First-principles data

compound & space group & case & lab value & method & remark & result \\
\hline
magnesium cadmium zinc telluride Mg$_2$CdZnTe$_4$ & Amm2 & indium substituting for cadmium (In$_{Cd}$), substituted fraction x = 1/4 & - & hybrid DFT (HSE06) & - & calculated widest band gap in the vicinity of the Fermi level 1.738 eV; calculated gap between the highest occupied and lowest unoccupied levels 0.000 eV \\
rubidium cadmium iridium chloride RbCdIrCl$_6$ & P312 & (11-20) surface, 13.0 Å thick film & - & DFT (LDA) & - & E$_{vac}$ − E$_{VBM}$ 6.24 eV \\
lanthanum germanide LaGe$_3$ & R-3m & - & - & SG4 & - & electronic DOS in a window of about ±0.4 eV centered on the Fermi energy 0.482 states/eV per atom \\
Sc2NbPt9 & P4/mmm & - & - & r2SCAN+rVV10 & - & electronic DOS in a window of about ±0.4 eV centered on the Fermi energy 0.377 states/eV per atom \\
Co & P6/mmm & (0001) surface, 5.6 Å thick film & Co (P63/mmc): work function 5.2 eV (single crystal, (0001) face, angle-resolved photoemission) & HISS & doubtful: the cells may be in different spin or electronic states, so their differences needn't come from the stated change & workfunction 4.22 eV \\
BaNiGe & - & (001) film, about 8 Å thick (on the ordered crystal's own axes) & - & DFT (LDA) & - & electronic DOS in a window of about ±0.2 eV centered on the Fermi energy 0.889 states/eV per atom \\
intermetallic La$_2$Rh$_4$Ga$_3$Al & P-4m2 & neutral antisite rhodium on the gallium sublattice (Rh$_{Ga}$) (5-fold site), 30-atom simulation cell & - & DFT (r2SCAN) & - & average nearest-neighbor outward relaxation at the defect site 0.012 Å; largest displacement of a host atom 0.414 Å \\
Pd12Zn3Bi & P4/mmm & neutral Bi-on-Pd antisite (site 3 of 5), 32-atom cell & - & DFT-PBEsol & - & electronic DOS in a window of about ±0.4 eV centered on the Fermi energy 0.637 states/eV per atom \\